First-principles data

PBE predicts that NiHfTe (P4/nmm) has a total magnetic moment per atom of 0.0 Bohr magnetons per atom.

r²SCAN gives GaZnCuS3 (C222, orthorhombic) a total magnetic moment per atom of 0.0 Bohr magnetons per atom.

r2SCAN+U predicts that Co2Na5F12 (P1, triclinic) (remark: the magnetic order is undecided) has a total magnetic moment per atom of 0.2 Bohr magnetons per atom.

r2SCAN+U predicts that Cr2(HF2)F5 (Aem2) has a total magnetic moment per atom of 0.0 Bohr magnetons per atom.

r²SCAN predicts that PdMn2H2 (I4/mmm, tetragonal) has a total magnetic moment per atom of 0.0 Bohr magnetons per atom.

r²SCAN gives LiNaB2O3F2 (R32, rhombohedral) a total magnetic moment per atom of 0.0 Bohr magnetons per atom.

PBE predicts that NiPbO3 (R3c, rhombohedral) has a total magnetic moment per atom of 0.0 Bohr magnetons per atom.

r2SCAN+rVV10 predicts that GaInAg2Te4 (I-4, tetragonal) has a total magnetic moment per atom of 0.0 Bohr magnetons per atom.

r2SCAN+U predicts that FeLa2NaO6 (R-3, rhombohedral) has a total magnetic moment per atom of 0.0 Bohr magnetons per atom.

PBE predicts that HfSiO4 (Cmcm, orthorhombic) has a total magnetic moment per atom of 0.0 Bohr magnetons per atom.

r²SCAN predicts that Sn2Ga2Ba3 (Immm, orthorhombic) has a total magnetic moment per atom of 0.0 Bohr magnetons per atom.

r2SCAN+rVV10 predicts that Be2LuLi2As3 (R-3m, rhombohedral) has a total magnetic moment per atom of 0.0 Bohr magnetons per atom.

r2SCAN+U predicts that Mn2Rb3Sb2F13 (C2/m, monoclinic) has a total magnetic moment per atom of 0.0 Bohr magnetons per atom.

r2SCANh gives Sr2YTaO6 (R-3) a total magnetic moment per atom of 0.0 Bohr magnetons per atom.

r²SCAN predicts that ZnNa2H4 (P-42_1c, tetragonal) has a total magnetic moment per atom of 0.0 Bohr magnetons per atom.

r²SCAN gives AcTlS4 (P4/nbm, tetragonal) a total magnetic moment per atom of 0.0 Bohr magnetons per atom.

r2SCAN+rVV10 predicts that Te4Se5 (C2, monoclinic) has a total magnetic moment per atom of 0.0 Bohr magnetons per atom.

r²SCAN gives SnP4F2 (Pm, monoclinic) a total magnetic moment per atom of 0.0 Bohr magnetons per atom.

r2SCAN+U gives FePdO2 (R-3m) a total magnetic moment per atom of 0.0 Bohr magnetons per atom.

r²SCAN gives K2LiFe3Se4 (Cm) a total magnetic moment per atom of 0.0 Bohr magnetons per atom.

r²SCAN gives OsZrH3 (Cmcm, orthorhombic) a total magnetic moment per atom of 0.0 Bohr magnetons per atom.

r²SCAN predicts that NiCoMnSe3 (Cc) has a total magnetic moment per atom of 0.0 Bohr magnetons per atom.

r²SCAN predicts that orthorhombic ZnCu2SiS4 has a total magnetic moment per atom of 0.0 Bohr magnetons per atom.

r²SCAN gives AlNa3P2 (I-42d, tetragonal) a total magnetic moment per atom of 0.0 Bohr magnetons per atom.